| formula | space group | system | functional | result |
|---|---|---|---|---|
| W-Pt compound WPt$_{3}$ | I4/mmm | at a pressure of 5 GPa | r²SCAN | DOS within ~0.2 eV of E$_{F}$ 0.635 states/eV per atom; ⟨v$_{F}$⟩ 4.552 10⁵ m/s |
| K$_{3}$RbGe$_{2}$As$_{4}$ | Cm | under uniaxial strain of -1% in the [100] direction | r²SCAN | atomic volume 31.5 A^3/atom |
| In-Al compound InAl$_{3}$ | Cmmm | - | HSE | atomic volume 19.0 A^3/atom |
| Cd$_{4}$SeTe$_{3}$ | P3m1 | - | HSE | formation energy from the elements -0.63 eV atom⁻¹ |